Computed values

According to PBEsol, orthorhombic HfZrC$_2$ (space group Imma) has a N(E) within ~0.4 eV of E$_F$ of 0.154 states/eV per atom and a configurational energy (R$\bar{3}$m ordering taken as zero) of 0.576 meV atom⁻¹.

According to optB88-vdW, trigonal Pb$_2$Si$_4$C$_3$Ge$_3$ (space group P3m1) (at p = 0.5 GPa) has a N(E) within ~0.4 eV of E$_F$ of 0.194 states/eV per atom.

At the PBE+D3(BJ) level, trigonal MoReS$_4$ (space group P$\bar{3}$m1) (at p = 4 GPa) shows a N(E) within ~0.4 eV of E$_F$ of 0.427 states/eV per atom.

According to PBE, NbHfO4 (space group I41/amd) ((100) biaxial strain, ε = +1.5%) (remark: doubtful: the average over energy may be far from the value at the Fermi level itself, and can even change the other way) has a N(E) within ~0.4 eV of E$_F$ of 0.620 states/eV per atom.

At the PBEsol level, trigonal NbSi$_7$C$_8$ (space group P3m1) (+3% isotropic strain within the (0001) plane) (remark: doubtful: the average over energy may be far from the value at the Fermi level itself, and can even change the other way) shows a N(E) within ~0.4 eV of E$_F$ of 0.125 states/eV per atom.

At the PBE+D3(BJ) level, orthorhombic TaMoSe$_4$ (space group Pmmn) (-1.5% isotropic strain within the (010) plane) (remark: doubtful) shows a N(E) within ~0.4 eV of E$_F$ of 0.494 states/eV per atom.

At the r²SCAN level, ReMo3S8 (space group No. 187) shows a N(E) within ~0.4 eV of E$_F$ of 0.258 states/eV per atom.

At the rev-vdW-DF2 level, trigonal Ta$_3$Nb$_3$C$_2$P$_4$ (space group P$\bar{3}$m1) (using the Ta$_3$Nb$_3$C$_2$As$_4$ cell parameters) shows a N(E) within ~0.4 eV of E$_F$ of 0.758 states/eV per atom.

According to LDA, CoNi4Si10 (space group I4/m) has a N(E) within ~0.4 eV of E$_F$ of 0.228 states/eV per atom.

According to r²SCAN, tetragonal Ni$_8$In$_2$Se (space group P4/mmm) (using the Pd$_8$In$_2$Se cell parameters) (remark: doubtful) has a N(E) within ~0.4 eV of E$_F$ of 0.973 states/eV per atom.

At the PBEsol level, Hf3Nb5N8 (space group Fmm2) (-3% biaxial strain in the (001) plane) (remark: doubtful: the average over energy may be far from the value at the Fermi level itself, and can even change the other way) shows a N(E) within ~0.4 eV of E$_F$ of 0.325 states/eV per atom.

According to LAK, orthorhombic HfNb$_3$O$_8$ (space group Immm) has a N(E) within ~0.4 eV of E$_F$ of 0.374 states/eV per atom.